Q: What does r2SCAN+U give for Li2Fe(PO4)2 (P-1)?
A: The shortest P–O distance is 1.53 Å, the shortest Li–O distance is 1.91 Å and the shortest Fe–O distance is 2.01 Å.

Q: What does DFT (r2SCAN) give for intermetallic La4AuIn12 (Im-3m)?
A: The shortest Au–In distance is 2.82 Å, the distance between nearest indium atoms is 3.13 Å and the shortest La–In distance is 3.41 Å.

Task: estimate the DFT (r2SCAN) result for intermetallic HfPtCu (Cmcm).
Answer: distance between nearest copper atoms 2.56 Å, shortest Pt–Cu distance 2.66 Å and shortest Hf–Pt distance 2.71 Å

Q: What does DFT (r2SCAN) give for intermetallic Y3Ag4Zn2 (C2/m)?
A: The shortest Ag–Zn distance is 2.61 Å and the shortest Y–Ag distance is 3.09 Å.

Q: What does DFT (r2SCAN) give for intermetallic Zr2Ni6Ga (P-3m1)?
A: The shortest Ni–Ga distance is 2.36 Å and the shortest Zr–Ni distance is 2.68 Å.

Task: estimate the DFT (r2SCAN) result for La2Ni4InGa (P-3m1).
Answer: shortest Ni–Ga distance 2.52 Å, shortest Ni–In distance 2.54 Å and shortest La–Ni distance 2.71 Å

Task: estimate the DFT (r2SCAN) result for thallium lead gallium fluoride (TlPbGaF6) (P312).
Answer: shortest Ga–F distance 1.91 Å, shortest Pb–F distance 2.45 Å and shortest Tl–F distance 2.81 Å

Task: estimate the DFT (r2SCAN) result for intermetallic Zr2Pd3Cu4 (C2/m).
Answer: shortest Zr–Pd distance 2.68 Å, shortest Pd–Cu distance 2.70 Å and distance between nearest copper atoms 2.72 Å

Q: What does DFT (r2SCAN) give for NiAu14In (Amm2)?
A: The distance between nearest gold atoms is 2.84 Å, the shortest Ni–Au distance is 2.84 Å and the shortest Au–In distance is 2.86 Å.

Q: What does r2SCAN+U give for thallium gallium plutonium bromide (Tl2GaPuBr6) (P21/c)?
A: The shortest Pu–Br distance is 2.87 Å, the shortest Ga–Br distance is 3.09 Å and the shortest Tl–Br distance is 3.28 Å.

Task: estimate the DFT (r2SCAN) result for ZrTiSbAs (P-3m1).
Answer: shortest Ti–As distance 2.57 Å, shortest Zr–As distance 2.67 Å and shortest Ti–Sb distance 2.83 Å

Task: estimate the DFT (r2SCAN) result for SrCu2(TeO3)2Cl2 (P21).
Answer: shortest Te–O distance 1.88 Å, shortest Cu–O distance 1.93 Å, shortest Cu–Cl distance 2.31 Å and shortest Sr–O distance 2.46 Å

Q: What does r2SCAN+U give for barium chromium oxide (Ba3Cr2O6) (R-3c)?
A: The shortest Cr–O distance is 2.01 Å and the shortest Ba–O distance is 2.65 Å.

Q: What does DFT (r2SCAN) give for intermetallic Mg2AuGa3 (Pmm2)?
A: The distance between nearest gallium atoms is 2.48 Å, the shortest Au–Ga distance is 2.54 Å, the shortest Mg–Au distance is 2.89 Å and the shortest Mg–Ga distance is 2.93 Å.

Task: estimate the r2SCAN+U+rVV10 result for Mo3N2Cl11 (Pca21).
Answer: shortest Mo–N distance 1.67 Å and shortest Mo–Cl distance 2.26 Å

Q: What does DFT (r2SCAN) give for antifluorite dimagnesium plumbide?
A: The shortest Mg–Pb distance is 2.96 Å.

Task: estimate the DFT (r2SCAN) result for intermetallic FePd2Zn (P4/mmm).
Answer: shortest Pd–Zn distance 2.64 Å and shortest Fe–Pd distance 2.67 Å

Task: estimate the DFT (r2SCAN) result for intermetallic SmRh2Sn4 (Pnma).
Answer: shortest Rh–Sn distance 2.69 Å and shortest Sm–Sn distance 3.16 Å

Task: estimate the r2SCAN+rVV10 result for potassium lead lanthanum chloride (KPbLaCl6) (P42nm).
Answer: shortest La–Cl distance 2.80 Å, shortest Pb–Cl distance 2.88 Å and shortest K–Cl distance 3.01 Å

Task: estimate the DFT (r2SCAN) result for intermetallic Ta2NiPd9 (P4/mmm).
Answer: shortest Ta–Pd distance 2.66 Å, distance between nearest palladium atoms 2.74 Å and shortest Ni–Pd distance 2.77 Å

Q: What does DFT (r2SCAN) give for intermetallic Y11Mg9Pt4 (Cmmm)?
A: The shortest Y–Pt distance is 2.84 Å, the shortest Mg–Pt distance is 3.08 Å and the shortest Y–Mg distance is 3.21 Å.

Q: What does DFT (r2SCAN) give for intermetallic CaMg4Ga (Pmma)?
A: The shortest Mg–Ga distance is 2.70 Å and the shortest Ca–Ga distance is 3.05 Å.

Task: estimate the r2SCAN+rVV10 result for rubidium potassium copper arsenide (RbKCuAs) (P21/m).
Answer: shortest Cu–As distance 2.32 Å, shortest K–As distance 3.38 Å and shortest Rb–K distance 3.45 Å

Task: estimate the DFT (r2SCAN) result for chromium sulfide (Cr19S30) (P-1).
Answer: shortest Cr–S distance 2.31 Å